First-principles data

When the reaction CH3* + H* → CH4(g) (recombinative desorption) at two neighbouring top atoms (In-CH3 and In-H) on otherwise H-covered InN(0001) (H on three top atoms in four, 1.30 nm² cell) is calculated with HSE06-D3(BJ)//r2SCAN+rVV10 (remark: not checked against measurements; its electronic state is in doubt), the reaction energy (to the adsorbed products, before desorption) is 0.32 eV and the desorption energy of the gaseous product is 0.29 eV. We ran rev-vdW-DF2 on the reaction Hf(CH3)2(NH3)Cp2* → Hf(CH3)2Cp2* + NH3* on Hf/N-terminated HfN(100) (remark: this method puts whole depositions too far uphill; an adsorbate's ring lies on the surface, and has nearly left its metal; an adsorbed state has a lower form, perhaps behind a barrier) and found that its reaction energy (each species adsorbed separately) is 0.57 eV. We ran r2SCAN+rVV10//rev-vdW-DF2 on the reaction CH3OH* + O* → CH3O* + OH* on Ru(10-15) precovered with 8.9 O per nm² (1.35 nm² cell) (remark: not checked against measurements; the layer rearranges into a higher form than its reference, and a lower one may exist; the search may have missed a lower arrangement of the layer) and found that its reaction energy (each species adsorbed separately) is -0.33 eV. When *COOH → *CO2 + *H on NiAl(100) (Al-terminated) is calculated with r2SCAN+rVV10//rev-vdW-DF2 (remark: not checked against measurements), the reaction energy (each species adsorbed separately) is -1.13 eV. When *CH3C(CH3)CH3 → *CH3C(CH2)CH3 + *H on the Al/Ru-terminated RuAl(110) facet is calculated with r2SCAN+rVV10//rev-vdW-DF2 (remark: not checked against measurements; the slab's lower magnetic state isn't used), the reaction energy (each species adsorbed separately) is -0.86 eV. When the dissociation of adsorbed Al(CH3)3 into adsorbed Al(CH3)2 and CH3 on Al-terminated Al3Ti(110) with 10.0 preadsorbed Cl atoms per nm² (1.4 nm² cell) is calculated with RPBE//rev-vdW-DF2 (remark: this method puts whole depositions too far uphill; the surface itself rearranges; the layer rearranges into a lower form than its reference; an adsorbed state may be short-lived; the layer has a lower arrangement that the search missed; may include a further rebuilding of the surface), the reaction energy (each species adsorbed separately) is 0.40 eV. We ran optB88-vdW//rev-vdW-DF2 on the reaction Sc(MeCp)2* → Sc(cyclo[C(CH2)CHCHCHCH])(MeCp)* + H* on Sc/Si-terminated ScSi(010) (axes c < a < b) (remark: this method puts whole depositions too far uphill) and found that its reaction energy (each species adsorbed separately) is -0.06 eV. We ran RPBE//rev-vdW-DF2 on the reaction AlH(CH3)2* → Al(CH3)2* + H* on Al-terminated γ-TiAl(110) precovered with 17.5 F per nm² (1.37 nm² cell) (remark: this method puts whole depositions too far uphill; the surface itself rearranges; an adsorbed state may be short-lived; it may split as it lands; the layer has a lower arrangement that the search missed; the search may have missed a lower arrangement of the layer; may include a further rebuilding of the surface) and found that its reaction energy (each species adsorbed separately) is -0.89 eV.